BaPbS2 [R-3m]; DFT-PBEsol; volume: 28.9 Å³ per atom
Y2InN3 [P-3m1], -2% [0001] uniaxial strain; DFT-PBE; calculated band gap: 0.78 eV
Ti2TaNbAl12 [Pmmm], -2% uniaxial strain along [100]; SevenNet-l3i5 (machine-learned potential); volume: 15.9 Å³ per atom
MnCoF4 [Cmm2]; revPBE; largest spin moment on one atom: 4.458 μB
NbWSi4 [Amm2]; PET-OMat-S (machine-learned potential); shear modulus (Hill average): 71.84 GPa; Young's modulus (Hill average): 189.2 GPa
HfZrO4 [Pc], -2.4% biaxial strain in the (001) plane, other dimensions held; HSE06@PBE; calculated smallest direct gap: 6.232 eV
A15 Cr3Ge, -1% [110] uniaxial strain; DFT (LDA); density of states within about 0.2 eV of the Fermi level: 0.736 states/eV per atom
Dy2Cr15Si2 [R-3m]; DFT-PBE; lattice constant a: 8.279 Å; lattice constant c: 13.04 Å
AlBN2 [P3m1], +4.5% equibiaxial strain in (0001); DFT-PBEsol; lattice constant a: 2.979 Å; lattice constant c: 4.586 Å; density: 3.100 g/cm³; mean distance to the nearest neighbour: 1.665 Å; shortest distance from B to its first shell of neighbours: 1.511 Å; longest distance from B to its first shell of neighbours: 1.511 Å
As8Te9 [R-3m]; r2SCAN+D3(BJ); density of states within about 0.4 eV of the Fermi level: 0.158 states/eV per atom
Mn3Ga [Pm-3n], -0.5% [111] uniaxial strain; DFT-r2SCAN (remark: doubtful); energy relative to the unstrained cell: 0.197 meV/atom; uniaxial stress, positive in tension: -0.710 GPa
YInF6 [P4/mmm], -0.75% biaxial strain in the (110) plane; r2SCAN+SOC; mean electron effective mass: 0.59 electron masses
ReMoO6 [P4/mbm]; PET-OMat-S (machine-learned potential); bulk modulus: 161 GPa
LuYGa2O6 [Imm2]; DFT-PBEsol; formation energy: -2.73 eV per atom
Ga2AlAs3 [I-4m2]; SevenNet-l3i5 (machine-learned potential); shear modulus (Hill average): 29.51 GPa; Young's modulus (Hill average): 76.34 GPa; elastic constant C11: 105.8 GPa; elastic constant C12: 31.08 GPa; elastic constant C13: 47.97 GPa; elastic constant C33: 88.66 GPa
NiCu5 [C2/m]; MS2; volume: 11.1 Å³ per atom